Computed values

Calculations on calcium magnesium selenide (CaMg3Se4) (Pm-3m, no. 221) with DFT (PBEsol) yield a polycrystalline longitudinal elastic wave velocity v_l of 5.274 km s⁻¹, a transverse sound velocity v_t of the polycrystalline aggregate of 3.123 km s⁻¹ and a Debye characteristic temperature from elastic data of 369.4 K. With r2SCAN meta-GGA, we obtain for wurtz-kesterite Cu2ZnSiS4 (-1.5% biaxial strain in the (001) plane) a low-frequency dielectric constant of 8.6. With r2SCAN meta-GGA, we obtain for Al3Bi2SbO6 (C2/m) a V/N of 13.4 Å³ per atom. Calculations on Li2GeN2 (I4/mmm) with DFT-LDA (remark: without LO-TO splitting) yield a highest-frequency Γ mode without LO–TO splitting of 974 cm⁻¹. Calculations on scandium indium yttrium nitride (Sc2In3YN6) (C2/m, no. 12) with B1WC yield a calculated E_g of 2.96 eV. With MACE-MPA-0 (machine-learned potential), we obtain for InBY4Sb6 (Cm, no. 8) a bulk modulus B of 42 GPa. With DFT (PBEsol), we obtain for SnGe4SSe4 (R3m, no. 160) (-1% uniaxial strain along [0001]) (remark: doubtful: it relaxed to a cell whose proportions differ from the given one's by over 8%; without LO-TO splitting) a highest-frequency Γ mode without LO–TO splitting of 230 cm⁻¹. Calculations on Hf2InC MAX phase (P63/mmc, no. 194) (at 16 GPa) with HISS yield a N(E) within ~0.2 eV of E_F of 0.186 states/eV per atom. Calculations on CaPdAgGa intermetallic (R3m, no. 160) (on the lattice of CaPdCuGa) with r2SCAN meta-GGA yield a basal-plane ρλ of 8.337 10⁻¹⁶ Ω m² and a bulk resistivity × MFP, c direction of 20.33 10⁻¹⁶ Ω m². Calculations on ScZrSi2As2 (P4mm, no. 99) with r2SCAN meta-GGA yield a lattice constant a of 3.609 Å, a unit-cell edge length c of 8.416 Å, a ρ of 5.185 g/cc, a mean nearest-neighbour (NN) spacing of 2.670 Å and an average distance from Si to its 8 nearest neighbors of 2.720 Å. Calculations on Ta3FeRh2 intermetallic (P4/mmm, no. 123) with DFT (PBEsol) yield an elastic stiffness constant C33 of 396.0 GPa, an elastic stiffness constant C44 of 83.59 GPa, a Voigt-Reuss-Hill Poisson ratio ν_VRH of 0.369, a polycrystalline longitudinal elastic wave velocity v_l of 4.880 km s⁻¹, a transverse sound velocity v_t of the polycrystalline aggregate of 2.226 km s⁻¹ and a Debye characteristic temperature from elastic data of 303.9 K. With r2SCAN meta-GGA, we obtain for iron nickel telluride (FeNi5Te6) (R-3, no. 148) (remark: doubtful) a heat of formation of -0.11 eV atom⁻¹.